Simulation summary

Cd-Bi compound Cd₂Bi (P6/mmm, #191) by PBE -> D_calc 8.906 g/cc, average nearest-neighbor distance ⟨d_NN⟩ 3.092 Å, lattice constant a 5.052 Å, unit cell dimension c 3.659 Å, average distance from the Cd site to its 11 nearest neighbors 3.339 Å
manganese tin nitride Mn₃SnN (P4̄m2, #115) by PBE -> D_calc 8.089 g/cc, average nearest-neighbor distance ⟨d_NN⟩ 2.122 Å, lattice constant a 3.962 Å, unit cell dimension c 3.892 Å, average distance from the Sn site to its 12 nearest neighbors 2.785 Å